Simulation summary

compound	symmetry	case	method	remark	result
N-covered Ag(111) at a coverage of 3.5 N atoms/nm², starting from the clean surface	-	removal of one surface atom as Ag(g), 0.86 nm² cell	rev-vdW-DF2//r²SCAN+rVV10	not checked against measurements; a rebuilt layer, which a real surface needn't reach; an upper bound; r2SCAN+rVV10's magnetism here may be an artefact	removal energy (at the easiest site found, with any ligands taken from the surface) 2.71 eV
tetragonal MgZnSe2	P-4m2, no. 115	Re atom occupying a Mg lattice site, an ordered alloy, with chemical potentials relative to the elements of 0 eV for Re and 0 eV for Mg	r²SCAN+rVV10 with HSE06 band edges	not checked against measurements	formation energy with Fermi level at valence band top (charge +2) 3.26 eV; formation energy with Fermi level at valence band top (charge +1) 4.23 eV; formation energy with Fermi level at valence band top (charge -1) 9.49 eV; formation energy with Fermi level at valence band top (charge -2) 12.94 eV; formation energy with Fermi level in mid gap 5.70 eV
diamond-cubic Ge	Fd-3m	Cr on Ge's site, at the measured lattice, charge 0, spin 1, about Td symmetry, nucleus: Cr with 4 Ge at 2.47 to 2.48 Å, part of the defect and with the most spin	HSE	transition-metal guests' couplings missed their lab check; may be spin-contaminated; the orbital term is left out, and may be large	principal ⁵³Cr hyperfine value (smallest in size) 12.6 MHz; principal ⁵³Cr hyperfine value (middle in size) 12.6 MHz; principal ⁵³Cr hyperfine value (largest in size) 12.6 MHz; core-polarization part of the isotropic ⁵³Cr hyperfine coupling 98.5 MHz
Zr-segregated Mo(110)/TiN(001) coincidence interface	-	one solute atom per 0.84 nm², matched at 12:10 surface cells, rotated by 26.2°, TiN strained by -1.9% and -4.1%	r²SCAN	this method missed its lab check; an idealized interface, with no sites tried inside the TiN; the fracture surfaces are metastable	Rice-Wang change in the work of separation per solute atom (negative if embrittling) (solute on the Mo fracture surface) -0.42 eV; change in the work of separation per area (solute on the Mo fracture surface) -0.08 J/m²
unsupported 6-cation-layer (100) slab cleaved from ferroelectric o-HfO2 (Pca21)	-	polar axis c, 1×2 cell, bare, doped with 1 Al for Hf and 1 F for O per 51 Å² cell, dopants in the middle layers	r²SCAN on r²SCAN+rVV10 geometries	not checked against measurements; the doped film is only metastable; includes a rearrangement of a face	solution energy (taking up corundum and HF and giving off monoclinic HfO2 and H2O) -0.217 eV per Al; magnitude of the change on doping in the vacuum-level step 0.16 eV
protolytic elimination of CH4 from SiH(CH3)3 + CH3CH2OH to form SiH(CH3)2(OCH2CH3) in the gas phase	-	-	ωB97X-D3(BJ)	-	Si-C distance (reacting bond in the first reactant) 1.87 Å; Si-C Mayer bond order (reacting bond in the first reactant) 1.11; Hirshfeld charge on the Si in the first reactant 0.36 e; H-O distance (reacting bond in the second reactant) 0.96 Å; H-O Mayer bond order (reacting bond in the second reactant) 0.98
In_1 on Rh(111)	-	-	GGA-PBEsol	the same calculation in r2SCAN+rVV10 missed its lab check on metal adatoms	adsorption energy from the free atom (negative if bound) -3.703 eV
NiSi	Pnma	Pt-N pair (Pt on Ni's site and N off-centre on a vacant Ni site), MnP type structure, 96-site supercell, 3.45 Å apart, on lattice sites 3.34 Å apart, sharing 1 host neighbour, N beside 3 Si and 1 Ni	r²SCAN	not checked against measurements; may include binding to the vacancy beside N	binding energy (positive if they attract) 0.136 eV
an adlayer of atomic C on Al/Cu-terminated θ-CuAl2(101)	-	1.41 nm² cell	rev-vdW-DF2	not checked against measurements; the surface itself rearranges; may be far too high, as forms that rebuild the surface were set aside	mean formation energy per adsorbate (8.5 per nm², against CH4(g) and H2(g)) 2.00 eV
surface-fluorinated (-111)-oriented monoclinic HfO2 (fluorine areal density 18.3 nm⁻²)	-	F atom (bonded to C, and to Hf of the surface) of intact adsorbed CHF3, coverage 0.76 per nm²	r²SCAN on r²SCAN+rVV10 geometries	the surface is metastable, as it has a lower form	Bader charge of F (ground state) -0.68 e; Bader charge of F (with the core hole, counting its charge) 0.04 e; adsorbate's gain of Bader electrons with the core hole (which overstates the charge transfer) 0.07
V_C close to the interface between nitrided SiO2 and the polar faces of 4H-SiC	-	0.8 Å into the 4H-SiC from interface 2, the C face, (000-1), of 4H-SiC against nitrided SiO2, at a site bonded to 1 O + 3 Si	HSE	one site in one model	net spin moment (charge state 0) 0.00 μB; shortest distance across the vacancy, O-Si (charge state 0) 1.66 Å
vitreous GeSe2	-	one HF molecule, at one cell's bottleneck, in a ring of 13 Ge and 13 Se atoms, centred 2.9 Å from the nearest atom of the undisturbed glass, closest contact H to Se 2.40 Å	r²SCAN+rVV10	a learned potential made the glass	length of the hop over the barrier 2.9 Å; largest net move of an atom of the glass in the hop over the barrier 0.1 Å; barrier of that single hop from its shallower side (at coarser settings) 0.07 eV; barrier of that single hop from its deeper side (at coarser settings) 0.11 eV
NiCl2* → NiCl* + Cl* over Ni-terminated δ-phase Ni2Si(100) (setting b < a < c) carrying 22.9 Ni atoms nm⁻²	-	1.05 nm² cell	harmonic transition-state theory on r²SCAN+rVV10//rev-vdW-DF2	the same calculation in rev-vdW-DF2 missed its lab check on clean surfaces' barriers; may include the slab's own magnetism; no saddle was found on the path	log10 of the backward rate constant in s⁻¹ (300 °C, per site at unit coverages) 12.3; log10 of the reaction probability per collision from the gas (300 °C) 0.0
a 2-atom Mo cluster on bare monoclinic ZrO2(-111)	-	lowest form found, unreacted with the surface	GGA-PBEsol	the same calculation in r2SCAN+rVV10 missed its lab check	energy per atom relative to the bulk metal 3.31 eV; binding energy per atom against free atoms (positive if bound) 3.80 eV
α-cristobalite SiO2(101) slab terminated by 4.9 single Si–OH groups per nm² of surface	-	etch step (*NH)Si(CH3)3 + HCl(g) → *NH2 + SiCl(CH3)3(g) (HCl breaking the last Si-N back bond), 1.63 nm² cell	r²SCAN+rVV10	a proton is already shared or passed in the adsorbed state	zero-point correction to the adsorption energy before reaction 0.18 eV
cubic C	Fd-3m, no. 227	Al on a lattice site adjacent to B on a lattice site, charge +1, spin 1/2, about Cs symmetry, nucleus: Al with 3 C at 1.80 to 1.84 Å and 1 B at 1.92 Å, part of the defect, 1.84 Å from the atom with the most spin	PBEsol on HSE06 geometries	probably depends on the cell's size; the isotropic part lacks core polarization	isotropic ²⁷Al hyperfine coupling a -18.7 MHz; axial ²⁷Al hyperfine coupling b (A∥ = a + 2b) 14.0 MHz